Calculated properties

N on O's site in amorphous InGaZnO4 of low density (5.24 g/cm³), at an O site originally bonded to Ga at 1.86 Å, Ga at 1.90 Å, Zn at 2.03 Å, Zn at 2.27 Å, Fermi level at the conduction band minimum, against ½N2 and ½O2 by HISS (remark: a learned potential made the glass; not checked against measurements, and a related check on crystals missed; one site in one model) -> energy of formation for charge state -1 3.13 eV
CH2CHCCH2O adsorbed on Ru(10-11) by RPBE//rev-vdW-DF2 (remark: the same calculation in rev-vdW-DF2 missed its lab check) -> reaction energy to form it from the gases CH$_{4}$, H$_{2}$O and H$_{2}$ 4.39 eV
BH$_{2}$ on F/Mo(110) at an F precoverage of 7.1 atoms/nm², surface cell area 1.12 nm² by RPBE//rev-vdW-DF2 (remark: the same calculation in rev-vdW-DF2 missed its lab check on clean surfaces; the layer rearranges into a higher form than its reference, and a lower one may exist) -> reaction energy of formation from gaseous BH$_{3}$ and gaseous H$_{2}$ -1.23 eV, change in adsorbate binding energy from the clean surface (positive = weakened, negative = strengthened) 0.83 eV
interstitial O in amorphous In-Ga oxide (In:Ga = 1:1), at a site where it rests at charge 0 as a peroxide ion, with O bonded to Ga at 1.93 Å, and O bonded to Ga at 1.87 Å, Ga at 1.91 Å, Fermi level at the conduction band minimum, against ½O2 by r2SCAN (remark: a learned potential made the glass; not checked against measurements, and a related check on crystals missed; one site in one model) -> energy of formation for charge state 0 1.23 eV, energy of formation for charge state -2 -0.56 eV
V_N near the Si$_{3}$N$_{4}$/Si(001) interface, 0.3 Å deep in amorphous Si$_{3}$N$_{4}$ measured from interface 1, site bonded to 3 Si atoms, Fermi level at the VBM of Si, N$_{2}$ molecules as reservoir by HSE06 (remark: one site in one model; a nearby site is lower; a lower state of another sort isn't counted; not checked against measurements) -> formation energy for a defect charge of +1 3.04 eV
F_O in amorphous In-Zn oxide (In:Zn = 5:1), O site, d(In–O) = 2.04, 2.06, 2.08 Å in the defect-free cell, E$_{F}$ = E$_{CBM}$, chemical potentials from ½F$_{2}$ and ½O$_{2}$ by r2SCAN (remark: a learned potential made the glass; not checked against measurements; one site in one model; a lower form of another sort isn't counted) -> energy of formation for charge state +1 -1.77 eV
CCHCC adsorbed on Cu(111) by RPBE//rev-vdW-DF2 (remark: the same calculation in rev-vdW-DF2 missed its lab check) -> reaction energy of formation from gaseous CH$_{4}$ and gaseous H$_{2}$ 9.21 eV
adsorbed Rh(C$_{2}$H$_{4}$)(PF$_{3}$)$_{2}$ on Al/Rh-terminated RhAl(110) by optB88-vdW//rev-vdW-DF2 (remark: the same calculation in rev-vdW-DF2 missed its lab check) -> E$_{f}$ [Rh(s)/CH$_{4}$(g)/HF(g)/PH$_{3}$(g)/H$_{2}$(g) references] -3.89 eV
the Rh vacancy on fcc Rh(331), in a larger cell of 180 sites, ideal cut by RPBE (remark: not checked against measurements) -> E$_{form}$ vs. bulk 0.50 eV
SiHOCH3 adsorbed on Si-terminated ZrSi2(021) (axes c < a < b) by r2SCAN+rVV10//rev-vdW-DF2 (remark: the same calculation in rev-vdW-DF2 missed its lab check) -> formation energy with CH$_{4}$(g), H$_{2}$O(g), SiH$_{4}$(g) and H$_{2}$(g) as reference species -0.47 eV
CCHCHCO adsorbate on W(110) by r2SCAN+rVV10//rev-vdW-DF2 (remark: the same calculation in rev-vdW-DF2 missed its lab check) -> reaction energy to form it from the gases CH$_{4}$, H$_{2}$O and H$_{2}$ 2.56 eV
a-Al$_{2}$O$_{3}$/a-In$_{3}$GaZn$_{2}$O$_{8}$ interface with a nearby oxygen vacancy, 6.7 Å into the a-In$_{3}$GaZn$_{2}$O$_{8}$ layer from interface 2, bonded to 4 In, E$_{F}$ at E$_{V}$(a-In$_{3}$GaZn$_{2}$O$_{8}$), reference: O$_{2}$ molecules by HSE06 (remark: one site in one model; not checked against measurements) -> formation energy for a defect charge of 0 2.55 eV